DFT results

## atomic N adsorbed on amorphous SiO2 with 2.1 OSiMe3 and 2.1 OH per nm², coverage 0.69 per nm², reacted: CH3N (with CH3 from the surface, on Si)
rev-vdW-DF2//r²SCAN+rVV10 results
remark: not checked against measurements; one small patch, and a learned potential made the glass; the surface is metastable, as it has a lower form; other products may be lower
ΔE_ads, reactive, from the gas phase (exothermic < 0): -3.48 eV

## HCHO on OH/H-terminated Si(100)-(2×1), one of each per dimer, with the OH groups all on one side of the dimer row, coverage 0.85 per nm², reacted: its O on 1 Si, its C on 1 Si, inserted into a surface bond, and in the surface 1 Si-Si bond opened
HSE06-D3//r²SCAN+rVV10 results
remark: not checked against measurements; other products may be lower
ΔE_ads, reactive, from the gas phase (exothermic < 0): -1.99 eV